{"formula": "SiH₃CH₃ adsorbate on the Si-terminated (011) surface of PtSi (axis setting b < a < c) precovered with 17.7 Pt atoms per nm²", "case": "slab cell with a surface area of 1.58 nm²", "xc": "RPBE//rev-vdW-DF2", "remark": "the same calculation in rev-vdW-DF2 missed its lab check on clean surfaces; an adsorbed state may be short-lived; it may split as it lands", "adsorption energy (negative if bound) [eV]": 0.21, "change in adsorption energy from the clean surface (positive if weaker) [eV]": 0.05}